- m-ZrO2 (space group P21/c) with substitutional La at 3.12% of cation sites and F at 1.56% of anion sites, σ = 0, single SQS configuration, Zr31LaO63F: DFT-PBEsol (remark: not checked against measurements) smallest pseudocubic lattice constant 5.157 Å, middle pseudocubic lattice parameter 5.226 Å, longest pseudocubic axis 5.314 Å
- clean Co(0001) surface, reaction [C2H3O2]* + Hf(NMe2)4 → NMe2* + [C2H3O2]Hf(NMe2)3* (Hf(NMe2)4 = tetrakis(dimethylamido)hafnium) at a full inhibitor layer of acetic acid (bound by AcOH → C2H3O2* + ½ H2; 6.8 per nm²), less one molecule per cell,, 1.47 nm² periodic slab model: optB88-vdW//r2SCAN+rVV10 (remark: not checked against measurements; from a constrained structure, not a true saddle; the true top may be higher) apparent barrier (transition state vs. separated reactants) 0.96 eV, ΔE‡ (from the adsorbed state) 1.95 eV
- a free-standing (011) film of 6 cation layers cut from polar orthorhombic (Pca21) Hf0.5Zr0.5O2, polar axis c, Hf and Zr in alternate planes, with 1 × (OH⁻ added on the positive face and H⁺ added on the negative face) per 37 Å² cell: PBEsol on r2SCAN+rVV10 geometries (remark: not checked against measurements; sensitive to the arrangement of H) E_vac(P+ face) − E_vac(P− face) 0.97 eV
- monoclinic ZrO2 in P21/c, vacancy on the oxygen sublattice adjacent to a hydrogen interstitial defect (V_{O}–H_{i}), charge +1, on the O site with 3 Zr at 2.05 to 2.16 Å, atom: O with 4 Zr at 2.14 to 2.33 Å, 2.4 Å from the defect: PBEsol ΔSCF on r2SCAN geometries (remark: such values missed their lab check; the H fills the vacancy) oxygen 1s core-electron binding energy minus its value at the same site in the defect-free lattice 0.38 eV, O 1s XPS chemical shift vs. the mean of all oxygen sites in the defect-free crystal 0.60 eV
- β-phase ZrF4(100), ligand transfer F* + Hhfac → hfac* + HF, which hands hfac to a top Zr atom (originally bonded to 6 F), in-plane supercell area: 1.54 nm2: rev-vdW-DF2//r2SCAN+rVV10 (remark: not checked against measurements) adsorption energy E_ads prior to reaction, with negative values for exothermic adsorption -1.01 eV, ΔE (separated reactants → separated products) -0.35 eV, energy change from the separated reactants to the products as adsorbed, desorption not included -0.75 eV, E_des of the gaseous product 0.40 eV
- Nb in Im-3m, coherent twin boundary on (112), after sliding sideways from the ideal structure, under 2% compressive biaxial strain in the plane: RPBE on r2SCAN geometries (remark: not checked against measurements) fault energy per unit area 248 mJ/m²
- dimerized Si0.5Ge0.5(100)-(2×1) with all dimer atoms singly capped by hydrogen, etch step (*Ge)(*GeH)(*Si)Si(OH) + H2O(g) → (*Ge)(*GeH)Si(OH)2 + *SiH (H2O breaking the Si-Si back bond), reacting Si initially bonded to O (1.66 Å), Si (2.36 Å), Ge (2.40 Å) and Ge (2.47 Å), breaking the 2.36 Å bond, cell area 1.22 nm²: HSE06-D3(BJ)//r2SCAN+rVV10 (remark: r2SCAN+rVV10 missed its lab check on barriers; one random arrangement of the alloy) intrinsic activation barrier (referenced to the adsorbed reactants) 1.61 eV, E(TS) − E(separated reactants) 1.12 eV, backward barrier 1.46 eV
- reaction TaNI* + H* → TaN* + HI* on N-terminated ε-TaN(10-11): harmonic transition-state theory on optB88-vdW//rev-vdW-DF2 (remark: the same calculation in rev-vdW-DF2 missed its lab check on barriers; only an estimate, as no saddle converged) 200 °C forward rate constant per site at unit coverages, log10(k/s⁻¹) -16.6, 300 °C forward rate constant per site at unit coverages, log10(k/s⁻¹) -11.6, 400 °C forward rate constant per site at unit coverages, log10(k/s⁻¹) -8.0, log10 of the site-normalized backward rate constant in s⁻¹ at unit coverages, 300 °C 8.7
- RhSi in Pnma, N trapped at a vacancy of Si, N next to 2 Si and 3 Rh: DFT-r2SCAN minimum N-Si distance 1.86 Å, minimum N-Rh distance 2.24 Å, distance from N to the nearest ideal Si lattice site (vacant) 0.89 Å
- regular near-interfacial C-C bond in SiO2-on-4H-SiC model 4 (polar basal planes), 1.1 Å into the 4H-SiC from interface 1, the Si face, (0001), of 4H-SiC against SiO2, total charge 0, reaction: C-C + H2 → C-H + H-C: DFT-HSE06 (remark: one path at one site in one model; not checked against measurements) forward activation energy 3.63 eV, backward barrier 3.58 eV, reaction energy 0.05 eV
- amorphous In-Ga-Zn-O (In:Ga:Zn = 3:2:1), O atom (bonded to 2 In and 1 Ga at 1.83 to 2.31 Å), undefected host, quenched structure no. 2: r2SCAN with semicore states (remark: such values missed their lab check; a learned potential made the glass) nuclear quadrupole coupling constant C_Q of ¹⁷O 4.46 MHz
- the N-terminated rock-salt TaN(111) / fcc Al(111) junction, listed from the bottom up, matched at 13:16 surface cells, strained by up to 0.4%, each crystal's close-packed rows turned from the last one's by 14°: PBEsol + Landauer transport (remark: the same calculation in r2SCAN missed its lab check on sharp joins of pure metals; an idealized interface) resistance–area product (RA) 2.99 fΩ m², average reflection probability for electrons incident from the lower TaN 83.5 %, average electron reflection coefficient, incident from the top Al 81.4 %, conductance per area from the Landauer formula 0.2757 ×10¹⁵ S/m²
- GaN (hexagonal, P63mc) with 2.78% Te occupancy on the N site (1.2×10²¹ cm⁻³), periodic neutral impurities, r2SCAN lattice of the undoped host, spin-orbit coupling neglected: TASK on r2SCAN geometries (remark: not checked against measurements) height of the Fermi level above the conduction band bottom 1.265 eV
- wz-GaN, unstrained: DFT-HSE06 (remark: not checked against measurements) longitudinal sound velocity v33^D 8.17 km s⁻¹
- a-In-Zn-O (cation ratio In:Zn = 1:3), Zn atom (neighbours O at 1.93, 1.94, 2.00 and 2.04 Å; nearest metal Zn at 2.99 Å; 4.14 Å from the defect) at an O vacancy holding two H (charge +1; as two H on metals; the missing O was bonded to 4 Zn; nearest metals Zn at 1.7 Å, Zn at 2.0 Å, Zn at 2.5 Å, Zn at 3.2 Å and Zn at 3.5 Å): LAK on r2SCAN geometries (remark: a learned potential made the glass; the structure isn't a minimum in HSE06; this form is never the stable one in HSE06) s contribution to the local spin moment in the PAW sphere -0.003 electrons, p component of the local spin magnetization in the PAW sphere 0.000 electrons, d contribution to the atomic spin moment inside the PAW sphere 0.017 electrons
- the gas-phase dissociation GaH2(SMe) → GaH(SMe) + H: r2SCAN-D4//ωB97X-D3(BJ) (remark: not checked against measurements) D_0 3.26 eV
- gaseous HI, name: hydrogen iodide: B2GP-PLYP-D3(BJ)//ωB97X-D3(BJ) (remark: not checked against measurements; spin-contaminated) vertical detachment energy of the anion (weakly bound fragments) 2.29 eV
- hafnon (HfSiO4), vacancy on the silicon sublattice (VSi), charge +1, spin 3/2, about Cs symmetry, nucleus: O with 1 O at 1.31 Å and 2 Hf at 2.21 to 2.84 Å, 6.54 Å from the atom with the most spin: r2SCAN on HSE06 geometries (remark: this charge is never the stable one; a lower, rearranged state exists; the state is in doubt; the ground state is unsure) ∫(ρ↑ − ρ↓) dV over the atom's Voronoi cell 0.516 electrons
- WSi2 (C11b), (411) twin boundary: DFT-r2SCAN largest cavity radius, center to nearest nucleus 2.18 Å
- the gas-phase dissociative ionization e⁻ + SnCl2(OH) → SnCl2⁺ + OH + 2 e⁻: PBE0-D3(BJ)//ωB97X-D3(BJ) (remark: not checked against measurements) 0 K thermochemical limit for the reaction 11.67 eV
- Ta solute at the (11-24)[1-100] symmetrical tilt grain boundary in hcp Ru, one segregated atom for every 0.65 nm² of boundary: RPBE (remark: the same calculation in r2SCAN missed its lab check) lowest segregation energy, referenced to a substitutional site in bulk Ru (negative values favour segregation) -0.42 eV
- SrBi3 in Pm-3m, r²SCAN geometry: LAK + Boltzmann transport with a constant mean free path (remark: the same calculation in r2SCAN missed its lab check; without dispersion, so weakly bound layers or chains may lie too far apart) 1/(e·abs(mean RH)) at 295 K 4.90 ×10²² cm⁻³, μH(295 K) per nm of mean free path 0.982 cm²/Vs
- amorphous In-Ga-Zn-O (In:Ga:Zn = 3:1:2), O atom (bonded to 1 In and 3 Zn at 1.99 to 2.07 Å), undefected host, quenched structure no. 3: LAK on r2SCAN geometries (remark: such values missed their lab check; a learned potential made the glass) nuclear quadrupole coupling constant C_Q of ¹⁷O -1.48 MHz
- Pb in Fm-3m, (111) nanotwin three interplanar spacings thick, for the two interfaces together: PBEsol on r2SCAN geometries (remark: not checked against measurements) fault energy per unit area 40.8 mJ/m²